When VTe₄ (space group P4/nbm, No. 125) is calculated with r2SCAN+rVV10, the bulk elastic modulus is 37 GPa.
We ran r²SCAN on MoTaTi (space group Cmcm, No. 63) and found that its bulk elastic modulus is 183 GPa.
We ran r²SCAN on calcium metatantalate (space group P3̄1m, No. 162) and found that its bulk elastic modulus is 115 GPa.
We ran r2SCAN+U on SrLaFeSnO6 (space group Pc) and found that its bulk elastic modulus is 168 GPa.
When SrCr2F6 (space group C2/m) is calculated with r2SCAN+U, the bulk elastic modulus is 55 GPa.
We ran r²SCAN on Cu₂LaCa₂ (space group P4/mbm, No. 127) and found that its bulk elastic modulus is 38 GPa.
When Pd₁₂La₂Si₇ (space group P3̄, No. 147) is calculated with r²SCAN, the bulk elastic modulus is 155 GPa.
When C₅H₄O₂N₂ (space group P2₁, No. 4) is calculated with r2SCAN+rVV10, the bulk elastic modulus is 17 GPa.
When Sc₁₂C₅S (space group C2/m, No. 12) is calculated with r²SCAN, the bulk elastic modulus is 83 GPa.
We ran r²SCAN on Al₇Ag₂Sr₃ (space group R3̄m, No. 166) and found that its bulk elastic modulus is 62 GPa.
We ran r²SCAN on AgIrY₂ (space group Fm3̄m, No. 225) and found that its bulk elastic modulus is 105 GPa.
When Ga₃Pt₂Mg₂ (space group C2/m, No. 12) is calculated with r²SCAN, the bulk elastic modulus is 108 GPa.
When NiLa₂S (space group Cmcm, No. 63) is calculated with r²SCAN, the bulk elastic modulus is 58 GPa.
We ran r²SCAN on Cu₃Ca₂Si (space group Cm, No. 8) and found that its bulk elastic modulus is 64 GPa.
We ran r²SCAN on Nb5GaP2 (space group I4/mcm) and found that its bulk elastic modulus is 195 GPa.
When Ga₃CuPd₄Ba₂ (space group P4̄m2, No. 115) is calculated with r²SCAN, the bulk elastic modulus is 77 GPa.